{"formula": "CH2C(C)OH on Cu(111)", "xc": "RPBE//rev-vdW-DF2", "remark": "the same calculation in rev-vdW-DF2 missed its lab check", "formation energy w.r.t. CH4(g) + H2O(g) + H2(g) [eV]": 6.13}
{"formula": "polar orthorhombic HfO2 (space group 29) with cation-site Ca at 3.12% and compensating O vacancies on 1.56% of the O sublattice", "case": "Hf31CaO63 SQS (one configuration), (111) film strained biaxially by -2%, collective polarization reversal, anions crossing the cation planes, Pbcm-mediated", "xc": "r²SCAN+rVV10", "remark": "not checked against measurements", "activation barrier for ferroelectric switching [meV per formula unit]": 149.6, "energy of the switched state relative to the initial state, with the dopant sites unchanged [meV per formula unit]": 0.4, "c-axis spontaneous polarization, half the polarization change on switching [μC/cm2]": 64.8, "projection of the spontaneous electric polarisation onto the film normal [μC/cm2]": 38.7}
{"formula": "amorphous SiO2 surface with a coverage of 4.1 OH/nm²", "case": "etch step (*O)SiF3 + NH3(g) → *OH + SiF3(NH2)(g) (NH3 breaking the last Si-O back bond; once the site has reacted with 2 HF), Si center with bond distances of 1.56, 1.57 and 1.57 Å to F and 1.60 Å to O before reaction, 1.60 Å bond cleaved, 1.45 nm² simulation cell", "xc": "rev-vdW-DF2//r²SCAN+rVV10", "remark": "not checked against measurements; one patch of a glass that a learned potential made; one site of one small amorphous model; the surface is metastable, as it has a lower form", "ΔE_ads prior to reaction (< 0 when bound) [eV]": -0.91, "E(separated products) − E(separated reactants) [eV]": 0.45, "relative energy of the adsorbed product state (separated reactants = 0) [eV]": -0.03, "desorption energy E_des of the volatile product [eV]": 0.49}
{"formula": "HBr-adsorbed a-InGaZnO4 (1.7 HBr/nm², initially bare surface)", "case": "1.16 nm² slab cell", "xc": "r²SCAN+rVV10", "remark": "a rebuilt layer, which a real surface needn't reach; from a provisional projection; one patch of a glass that a learned potential made", "mean ICOHP for H-O pairs where the added H binds to 1 O [eV]": -9.20, "average H–O ICOBI of added H atoms coordinated to 1 O": 0.77}
{"formula": "aqueous-phase Si–H scission by HF2⁻ in the Si(SiH3)2(OH)-H cluster model of Si", "case": "3 additional explicit water molecules, 1 M etchant, associative mechanism", "xc": "ωB97M-V/SMD//B3LYP-D4", "remark": "this method missed its lab check", "electronic energy of the pre-reaction complex with respect to the separated reactants [kJ/mol]": -41.9, "ΔE‡_el (separated reactants → TS1, Si-F bond formation) [kJ/mol]": -15.1, "ΔE_elec of the intermediate (adduct) vs. separated reactants [kJ/mol]": -27.9, "electronic energy of TS2 (Si–H bond cleavage and H transfer) relative to separated reactants [kJ/mol]": 0.6, "ΔE_elec of the product complex vs. separated reactants [kJ/mol]": -95.8}
{"formula": "Ru adatom on porous free-standing graphene lacking one six-atom ring, with 6 in-plane N atoms taking the place of the rim atoms", "xc": "RPBE on r²SCAN+rVV10 geometries", "remark": "the same calculation in r2SCAN+rVV10 missed its lab check", "binding energy at the most stable site, relative to the free atom (positive = bound) [eV]": 4.10, "energy of the lowest-energy site referenced to the adatom on the pristine sheet [eV]": -3.18}
{"formula": "bare GaAs(001)c(4×4)α slab", "case": "reaction PH3(g) → PH2* + H* (dissociative adsorption; PH2 goes to the Ga atom and H to the As atom) at the two atoms of one dimer (bare Ga and bare As), dimer at the centre of its block, simulation cell of 1.28 nm²", "xc": "transition-state theory on r²SCAN+rVV10", "remark": "this method missed its lab check on barriers", "log10 r (r in s⁻¹ per free site), from the gas phase at 1 Torr and 400 °C": -1.7, "log10 r (r in s⁻¹ per free site), from the gas phase at 1 Torr and 550 °C": -0.8, "log10 r (r in s⁻¹ per free site), from the gas phase at 1 Torr and 700 °C": -0.3, "log10 of the rate constant in s⁻¹ from the adsorbed state at 400 °C": 3.0, "log10 of the rate constant in s⁻¹ from the adsorbed state at 550 °C": 4.7, "log10 of the rate constant in s⁻¹ from the adsorbed state at 700 °C": 5.9}
{"formula": "polar orthorhombic Hf0.5Zr0.5O2 (space group 29) with cation-site Ca at 6.25% and compensating O vacancies on 3.12% of the O sublattice", "case": "(001) film, in-plane biaxial strain 0%, a single quasi-random Hf15Zr15Ca2O62 configuration", "xc": "r²SCAN+rVV10", "ECN(Ca)": 5.9, "average bond distance of Ca to its bonded neighbors [Å]": 2.308, "ECN(Hf)": 6.6, "average bond distance of Hf to its bonded neighbors [Å]": 2.125, "ECN(Zr)": 6.5, "average bond distance of Zr to its bonded neighbors [Å]": 2.139}
{"formula": "fifth transition state in the aqueous oxidation of the Ga-As bond of GaCl2(H2O)-AsH2 (a cluster model of GaAs) by Br2", "case": "3 further explicit waters, etchant at 1 mol/L, multistep oxidation; at this point: H transfer", "xc": "ωB97M-V/SMD//B3LYP-D4", "WBI of the Ga–As bond to the leaving group": 0.60, "intrinsic atomic orbital (IAO) charge on the Ga center [e]": 0.71, "net atomic charge of the leaving As from IAO population analysis [e]": 0.79}
{"formula": "amorphous In-Ga-Zn-O (In:Ga:Zn = 5:1:3)", "case": "40 In atoms, pristine, quenched model 3", "xc": "HSE06 on r²SCAN geometries", "remark": "such values missed their lab check, which had only other elements; a learned potential made the glass", "mean absolute ¹¹⁵In quadrupolar coupling constant C_Q over all sites [MHz]": 210, "⟨abs(C_Q)⟩ of ¹¹⁵In over the 21 sites with 5 In–O bonds each [MHz]": 212, "⟨abs(C_Q)⟩ of ¹¹⁵In over the 18 sites with 6 In–O bonds each [MHz]": 203}
{"formula": "the reaction CH3CH* → CH2CH* + H* on Si-terminated C54-TiSi2(111)", "xc": "optB88-vdW//rev-vdW-DF2", "remark": "the same calculation in rev-vdW-DF2 missed its lab check", "activation barrier relative to the adsorbed reactant [eV]": 0.67}
{"formula": "polar orthorhombic (Pca21) ZrO2", "case": "clamped to the polar phase's (001) plane at +2% biaxial strain, in its own lowest orientation", "xc": "DFT-LDA", "remark": "not checked against measurements", "pseudocubic lattice parameter, shortest axis [Å]": 4.946, "pseudocubic lattice parameter bpc, with apc ≤ bpc ≤ cpc [Å]": 5.117, "longest pseudocubic lattice constant [Å]": 5.318}
{"formula": "W(110) + 0.9 Br nm⁻² (terrace)", "case": "etch step *W + *Br → WBr(g) (the W is an adatom, and takes Br from the terrace), 1.13 nm² slab cell", "xc": "r²SCAN+rVV10", "remark": "the open-shell product is less sure", "ZPE(separated products) − ZPE(reactants) [eV]": -0.04}
{"formula": "alpha-Ti", "case": "monocrystalline with (10-10) top facet, current flow in the plane of that facet and normal to [-12-10], zero surface specularity", "xc": "PBEsol + a Boltzmann size-effect model", "remark": "the lattice has imaginary phonons at 295 K in one or more functionals", "resistivity at 295 K for a film thickness of 5 nm [uOhm cm]": 58.6, "resistivity at 295 K for a film thickness of 10 nm [uOhm cm]": 52.8, "resistivity at 295 K for a film thickness of 20 nm [uOhm cm]": 49.9}
{"formula": "Sb–Ir pair (neutral atoms, isolated)", "case": "lowest-energy electronic solution found, head-on encounter, energy as ECM", "xc": "scalar-relativistic Hartree-Fock", "remark": "not checked against measurements; lacks spin-orbit coupling, which matters here", "minimum approach distance at an energy of 1 eV [Å]": 2.168, "minimum approach distance at an energy of 3 eV [Å]": 2.018, "minimum approach distance at an energy of 10 eV [Å]": 1.792, "minimum approach distance at an energy of 30 eV [Å]": 1.552, "minimum approach distance at an energy of 100 eV [Å]": 1.272, "minimum approach distance at an energy of 300 eV [Å]": 1.014}
{"formula": "wurtzite GaN", "case": "As–B complex (As(N)–B(Ga)), lowest-energy configuration for each charge state", "xc": "r2SCAN meta-GGA", "remark": "one charge would lose its carrier to a band; not checked against measurements", "(2+/+) thermodynamic transition level above the valence band edge [eV]": -0.20, "d(ET − EV)/dp, +2/+1 level [meV/GPa]": -20, "pressure coefficient of EC − ε(+2/+1) [meV/GPa]": 56}